DFT results

| Compound | Symmetry | System | Functional | Remark | Result |
|---|---|---|---|---|---|
| CrB (chromium boride) | Cmcm | sheared by +4.5% between the [001] and [010] axes | MS-PBEl | - | average DOS within approximately ±0.2 eV of the Fermi level 0.598 states/eV per atom; average vF 3.625 10⁵ m/s; strain energy per atom 11.91 meV atom⁻¹; shear stress component 10.26 GPa |
| C15 Co2Ti | Fd-3m | - | WC | - | average DOS within approximately ±0.2 eV of the Fermi level 1.388 states/eV per atom |
| YNiCuZn intermetallic | R3m | -2% uniaxial strain parallel to [11-20] | optB88-vdW | - | average DOS within approximately ±0.2 eV of the Fermi level 0.569 states/eV per atom; average vF 5.104 10⁵ m/s |
| Ti5Ru3 | P4/mmm | +2.4% biaxial strain in the (100) plane | r²SCAN | - | average DOS within approximately ±0.2 eV of the Fermi level 0.726 states/eV per atom; strain energy per atom 20.98 meV atom⁻¹; direction-averaged in-plane stress σip (positive for tension) 8.892 GPa |
| Sn2Cd3Te5 | R-3m | on the lattice of Sn2Ge3Te5 | r²SCAN | - | average DOS within approximately ±0.2 eV of the Fermi level 0.187 states/eV per atom |
| Ca2MgHgBi4 intermetallic | I-4m2 | - | GGA-PBEsol | doubtful: the k-mesh, or the interpolation on it, may be too coarse | average DOS within approximately ±0.2 eV of the Fermi level 0.222 states/eV per atom |
| Co2CuIn2 | I4/mmm | - | GGA-PBEsol | doubtful | average DOS within approximately ±0.2 eV of the Fermi level 0.868 states/eV per atom |
| UCo4Sn intermetallic | F-43m | uniaxial strain ∥ [111]: +1.5%, transverse dimensions constant | TASK | - | average DOS within approximately ±0.2 eV of the Fermi level 1.073 states/eV per atom |
| CrNi5Cu2 intermetallic | I4/mmm | - | BEEF-vdW | - | average DOS within approximately ±0.2 eV of the Fermi level 1.249 states/eV per atom; spin polarization around the Fermi energy 30.27 %; largest atomic spin magnetic moment 1.822 Bohr magnetons |
| Y3Pd2Mg4 | C2/m | - | GGA-PBEsol | - | average DOS within approximately ±0.2 eV of the Fermi level 0.596 states/eV per atom |
| Ti2Pd3NiGe3 (titanium palladium nickel germanide) | Amm2 | -2.25% (001) biaxial strain, out-of-plane dimension fixed | r²SCAN | - | average DOS within approximately ±0.2 eV of the Fermi level 0.829 states/eV per atom; strain energy per atom 18.72 meV atom⁻¹; direction-averaged in-plane stress σip (positive for tension) -9.082 GPa |
| CuNbS3 (copper niobium sulfide) | P21/m | - | LDA | - | average DOS within approximately ±0.2 eV of the Fermi level 0.190 states/eV per atom |
| V4Cu intermetallic | Fmmm | under an applied pressure of 12 GPa | r²SCAN | - | average DOS within approximately ±0.2 eV of the Fermi level 1.009 states/eV per atom; Hill-averaged shear modulus GH 63.83 GPa; VRH-averaged elastic modulus E 175.5 GPa; Poisson's ratio (Hill) 0.375; polycrystalline longitudinal elastic wave velocity vl 6.604 km s⁻¹; polycrystalline transverse sound velocity 2.954 km s⁻¹ |
| Nb3WAl2C2 (niobium tungsten aluminum carbide) | P3m1 | - | WC | - | average DOS within approximately ±0.2 eV of the Fermi level 0.374 states/eV per atom |
| RuGa2Al6 | P-62m | - | MGGAC | - | average DOS within approximately ±0.2 eV of the Fermi level 0.217 states/eV per atom |
| PtCu3Al3 intermetallic | R3m | - | r2SCAN+SOC | - | average DOS within approximately ±0.2 eV of the Fermi level 0.322 states/eV per atom |
| BaYCu2Ga2 intermetallic | P-3m1 | - | GGA-PBEsol | - | average DOS within approximately ±0.2 eV of the Fermi level 0.718 states/eV per atom |
| ZrTaHf6 intermetallic | Amm2 | - | HSE | - | average DOS within approximately ±0.2 eV of the Fermi level 0.638 states/eV per atom |
| Fe4Cd3Ge (iron cadmium germanide) | P4/mmm | keeping the Fe4Al3Ge lattice | optB86b-vdW | - | average DOS within approximately ±0.2 eV of the Fermi level 0.867 states/eV per atom; spin polarization around the Fermi energy -55.75 %; largest atomic spin magnetic moment 1.771 Bohr magnetons |
| Ti2WSn intermetallic | Cmcm | sheared by +1.5% between the [010] and [001] axes | r²SCAN | - | average DOS within approximately ±0.2 eV of the Fermi level 0.341 states/eV per atom; strain energy per atom 0.789 meV atom⁻¹; shear stress component 0.919 GPa |
| HfTa | Pm-3m | -0.75% biaxial strain in the (001) plane | r2SCAN-L | - | average DOS within approximately ±0.2 eV of the Fermi level 1.894 states/eV per atom; average vF 4.126 10⁵ m/s; strain energy per atom -2.095 meV atom⁻¹; direction-averaged in-plane stress σip (positive for tension) 0.707 GPa |
| Hg4SnSe2Te3 | R3m | - | BEEF-vdW | - | average DOS within approximately ±0.2 eV of the Fermi level 0.301 states/eV per atom |
| Zn2Cr4CAs | P-3m1 | - | BLYP | - | average DOS within approximately ±0.2 eV of the Fermi level 1.020 states/eV per atom; spin polarization around the Fermi energy 0.32 %; largest atomic spin magnetic moment 0.071 Bohr magnetons |
| TaRhCoZn intermetallic | I-4m2 | - | HSE | - | average DOS within approximately ±0.2 eV of the Fermi level 0.248 states/eV per atom; average vF 7.582 10⁵ m/s |
| FeIr4In3 intermetallic | P4/mmm | +2.4% biaxial strain parallel to (001) | GAM | doubtful: it relaxed to a cell whose proportions differ from the given one's by over 8% | average DOS within approximately ±0.2 eV of the Fermi level 0.762 states/eV per atom; spin polarization around the Fermi energy -38.68 %; largest atomic spin magnetic moment 3.424 Bohr magnetons; strain energy per atom 3.018 meV atom⁻¹; direction-averaged in-plane stress σip (positive for tension) 1.565 GPa |
| MoCr3Al2C2 (molybdenum chromium aluminum carbide) | P3m1 | - | HSE | - | average DOS within approximately ±0.2 eV of the Fermi level 0.328 states/eV per atom |
| HoFe3Zn2 intermetallic | P6/mmm | - | GGA-PBEsol | doubtful | average DOS within approximately ±0.2 eV of the Fermi level 1.528 states/eV per atom |
| CuGaTe2 (copper gallium telluride) | Pm | -1.6% biaxial strain parallel to (001) | rev-vdW-DF2 | - | average DOS within approximately ±0.2 eV of the Fermi level 0.084 states/eV per atom; strain energy per atom 3.037 meV atom⁻¹; direction-averaged in-plane stress σip (positive for tension) -1.151 GPa |
| Ni2CuSn4 intermetallic | R-3m | +2% (0001) biaxial strain, out-of-plane dimension fixed | GGA-PBEsol | - | average DOS within approximately ±0.2 eV of the Fermi level 0.382 states/eV per atom; strain energy per atom 9.696 meV atom⁻¹; direction-averaged in-plane stress σip (positive for tension) 4.141 GPa |
| ZrCo5 | F-43m | - | HSE | - | average DOS within approximately ±0.2 eV of the Fermi level 0.769 states/eV per atom; spin polarization around the Fermi energy -41.33 %; largest atomic spin magnetic moment 1.956 Bohr magnetons |
| Nb4V2Mo3 intermetallic | P-3m1 | +2% biaxial strain parallel to (0001) | LDA | - | average DOS within approximately ±0.2 eV of the Fermi level 1.037 states/eV per atom |
| Pt2SnSTe4Se | Cm | sheared by +1.5% between the [001] and [010] axes | SG4 | - | average DOS within approximately ±0.2 eV of the Fermi level 0.209 states/eV per atom |